Calculated properties

Compound  Symmetry  System  Method  Theoretical minimum vertical band gap [eV]
PdTeO3  P2_1/m, #11  under biaxial strain of +1% in the (001) plane, other dimensions fixed  mBJ  1.475
Al5P2As2Sb  R3m  -  r2SCAN  1.223
Ca3GaAsO3  P6_3/mmc, #194  -  r2SCAN  1.247
Ga3Al3P4Bi2  Pmm2, #25  -  DD-RSH-CAM  0.793